When AuInSe2 [I-42m] (gap: G0W0, wavelength: 248, thickness: 500) is calculated with r2SCAN with independent particles and G0W0's gap, where absorption reaches 1 per μm (remark: by direct transitions alone, 0.37 eV above the indirect gap), the threshold energy hν for an absorption coefficient of 1 per micron is 2.97 eV. When KPt2S3 [R-3m] (gap: HSE06, wavelength: 1550, thickness: 500) is calculated with r2SCAN with independent particles and HSE06's gap, where absorption reaches 1 per μm, the threshold energy hν for an absorption coefficient of 1 per micron is 2.11 eV. We ran r2SCAN with independent particles and HSE06's gap, where absorption reaches 1 per μm on MgZn2S3 [Cmc21] and found that its threshold energy hν for an absorption coefficient of 1 per micron is 3.86 eV. When alpha-BiBO is calculated with r2SCAN with independent particles and HSE06's gap, where absorption reaches 1 per μm (remark: by direct transitions alone, 0.38 eV above the indirect gap), the threshold energy hν for an absorption coefficient of 1 per micron is 5.81 eV. We ran r2SCAN with independent particles and G0W0's gap, where absorption reaches 1 per μm on ordered Mg0.2Cd0.8Se [I-4] and found that its threshold energy hν for an absorption coefficient of 1 per micron is 2.27 eV. When O6VY3 [Ibca] is calculated with r2SCAN with independent particles and HSE06's gap, where absorption reaches 1 per μm, the threshold energy hν for an absorption coefficient of 1 per micron is 3.14 eV. When As4Ga2Sr3 [C2/c] (gap: own, wavelength: 1550, thickness: 500) is calculated with r2SCAN with independent particles and r2SCANh's gap, where absorption reaches 1 per μm (remark: by direct transitions alone, 0.46 eV above the indirect gap), the threshold energy hν for an absorption coefficient of 1 per micron is 1.99 eV. We ran r2SCAN+rVV10 with independent particles and HSE06's gap, where absorption reaches 1 per μm on Cu2HgS3SiTe [Cm] (remark: by direct transitions alone, 0.09 eV above the indirect gap) and found that its threshold energy hν for an absorption coefficient of 1 per micron is 1.33 eV. We ran r2SCAN with independent particles and G0W0's gap, where absorption reaches 1 per μm on BeCd4Te5 [I-4] and found that its threshold energy hν for an absorption coefficient of 1 per micron is 2.26 eV. When potassium aluminum molybdate (KAlMo2O8) [P-3m1] is calculated with r2SCAN with independent particles and HSE06's gap, where absorption reaches 1 per μm, the threshold energy hν for an absorption coefficient of 1 per micron is 5.71 eV. When antimony(III) oxide (Sb2O3) [P212121] is calculated with r2SCAN with independent particles and HSE06's gap, where absorption reaches 1 per μm (remark: by direct transitions alone, 0.45 eV above the indirect gap), the threshold energy hν for an absorption coefficient of 1 per micron is 3.64 eV. We ran r2SCAN with independent particles and r2SCANh's gap, where absorption reaches 1 per μm on silver bismuth tungstate (AgBiW2O8) [C2/m] (gap: own, wavelength: 589, thickness: 500) (remark: by direct transitions alone, 0.10 eV above the indirect gap) and found that its threshold energy hν for an absorption coefficient of 1 per micron is 3.85 eV. When CaLu2O4 [Cmcm] (gap: own, wavelength: 589, thickness: 500) is calculated with r2SCAN with independent particles and PBE0's gap, where absorption reaches 1 per μm (remark: by direct transitions alone, 0.54 eV above the indirect gap), the threshold energy hν for an absorption coefficient of 1 per micron is 6.07 eV. When germanium monotelluride (GeTe) [Pnma] (gap: HSE06, wavelength: 589, thickness: 500) is calculated with r2SCAN+D4 with independent particles and HSE06's gap, where absorption reaches 1 per μm (remark: by direct transitions alone, 0.64 eV above the indirect gap), the threshold energy hν for an absorption coefficient of 1 per micron is 1.28 eV. We ran r2SCAN+rVV10 with independent particles and HSE06's gap, where absorption reaches 1 per μm on wurtzite-kesterite Ag2S4SiZn (gap: HSE06, wavelength: 589, thickness: 500) (remark: by direct transitions alone, 0.20 eV above the indirect gap) and found that its threshold energy hν for an absorption coefficient of 1 per micron is 3.19 eV. We ran r2SCAN with independent particles and HSE06's gap, where absorption reaches 1 per μm on CuGaSSe [I212121] and found that its threshold energy hν for an absorption coefficient of 1 per micron is 1.83 eV. When Pb(C3H2O2N3)Br·H2O [Pna21] is calculated with r2SCAN with independent particles and HSE06's gap, where absorption reaches 1 per μm, the threshold energy hν for an absorption coefficient of 1 per micron is 4.54 eV. When neodymium disulfide (NdS2) [P21/c] is calculated with r2SCAN with independent particles and HSE06's gap, where absorption reaches 1 per μm (remark: by direct transitions alone, 1.51 eV above the indirect gap), the threshold energy hν for an absorption coefficient of 1 per micron is 2.55 eV. We ran r2SCAN with independent particles and HSE06's gap, where absorption reaches 1 per μm on O8SnTi3 [P2] (remark: by direct transitions alone, 0.27 eV above the indirect gap) and found that its threshold energy hν for an absorption coefficient of 1 per micron is 4.29 eV. When In2Se4Te [I4/m] is calculated with r2SCAN with independent particles and HSE06's gap, where absorption reaches 1 per μm (remark: by direct transitions alone, 0.16 eV above the indirect gap), the threshold energy hν for an absorption coefficient of 1 per micron is 2.21 eV. When FO7Ta3 [Cmm2] (gap: HSE06, wavelength: 450, thickness: 500) is calculated with r2SCAN with independent particles and HSE06's gap, where absorption reaches 1 per μm (remark: by direct transitions alone, 0.78 eV above the indirect gap), the threshold energy hν for an absorption coefficient of 1 per micron is 4.71 eV. We ran r2SCAN+rVV10 with independent particles and HSE06's gap, where absorption reaches 1 per μm on Ag2HgSiTe4 [I-42m] and found that its threshold energy hν for an absorption coefficient of 1 per micron is 0.72 eV. When AuSeO3 [P-1] is calculated with r2SCAN with independent particles and HSE06's gap, where absorption reaches 1 per μm (remark: by direct transitions alone, 0.29 eV above the indirect gap), the threshold energy hν for an absorption coefficient of 1 per micron is 2.80 eV. We ran r2SCAN with independent particles and r2SCANh's gap, where absorption reaches 1 per μm on Ga2SiTe [I-42d] (gap: own, wavelength: 589, thickness: 500) (remark: by direct transitions alone, 0.41 eV above the indirect gap) and found that its threshold energy hν for an absorption coefficient of 1 per micron is 1.93 eV.